First-principles data

According to EV93, the aluminum tin selenide Al2SnSe [No. 122] (remark: doubtful) has a hole effective mass (harmonic mean over directions) of 0.372 m0.
At the DFT-PBEsol level, HfNi5 [Cmmm] (+3% biaxial strain in the (100) plane) shows a volume of 12.0 A^3/atom.
At the DFT-HSE06 level, LaRhAl4Si2 [P4/mmm] (on the lattice of SrRhAl4Si2) shows a calculated VBM–CBM gap of 0.00 eV.
At the Stillinger-Weber (force field) level, CdHg3SeTe3 [No. 25] (remark: without LO-TO splitting) shows an ω_max(Γ) of 203 cm^-1.
At the DFT-r2SCAN level, Rb4AlGa3Si2Ge2 [Imm2] (+2.4% uniaxial strain along [001]) shows a volume of 30.4 A^3/atom.
According to DFT-HSE06, Ag2MnS3SeSi [No. 8] has a calculated VBM–CBM gap of 2.12 eV.
At the DFT-PBEsol level, ScInS2 [P63/mmc] (remark: without LO-TO splitting) shows an ω_max(Γ) of 361 cm^-1.
At the DFT (LDA) level, the calcium magnesium nitride Ca6Mg2N [No. 225] shows a νH of 0.300, a longitudinal sound velocity vl (polycrystalline) of 5.035 km s⁻¹, a shear sound speed (polycrystalline) of 2.692 km s⁻¹ and a ΘD (elastic) of 293.9 K.
At the PBEsol on HSE06 bands + SOC level, BMg3N3 [No. 123] shows a spherically averaged electron mobility μn (300 K) of 180.1 cm²/Vs, an in-plane (basal) electron mobility at 300 K of 217.6 cm²/Vs, an electron mobility μe in the c direction at 300 K of 105.0 cm²/Vs, an electron mobility along the stress direction at 300 K of 105.0 cm²/Vs and an electron mobility μe at 300 K averaged over directions normal to the stress axis of 217.6 cm²/Vs.
According to DFT-r2SCAN, AsB5N2P2 [No. 160] has a frequency of the lowest Γ-point optical mode (negative values denote imaginary frequencies) of 141.5 cm^-1.
At the DFT-r2SCAN level, Ba2AlTaO6 [P4/mmm] shows a bulk elastic modulus of 174 GPa.
At the DFT-PBEsol level, Ni3In2Au [P6/mmm] shows a volume of 16.3 A^3/atom.